Calculated properties

We ran r2SCAN+rVV10 on a C atom (in C2H2; bonded to H and C, and to C of the surface) of reacted C2H2 (turned into C3H5 (with CH3 from the slab, on Si)) on silylated SiO2 (α-cristobalite, (101) face) with 2.4 –OSi(CH₃)₃ and 2.4 residual OH per nm² (areal coverage of 0.61 per square nanometer) (remark: one of several forms of this termination; other products may be lower) and found that its C–H bond length is 1.09 angstrom, its internuclear distance of the carbon-carbon bond is 1.34 angstrom, its C–C(surface) bond distance is 1.49 angstrom and its height relative to the topmost heavy atom of the surface before adsorption is -1.7 angstrom.